{"compound": "Zr4AgSnC2", "space_group": "P-6m2", "method": "BEEF-vdW", "ΔEf [eV atom⁻¹]": -0.65}
{"compound": "In2Ga3P3O3", "space_group": "Pmm2, #25", "method": "HSE06", "effective mass of electrons [m_e]": 0.21}